First-principles data

crystal  symmetry  system  theory  remark  distance between Au and its nearest neighbor Al in the -1 charge state [angstrom]
α-AlF3  R-3c  interstitial Au  r2SCAN  the guest may have taken a host atom's site  2.35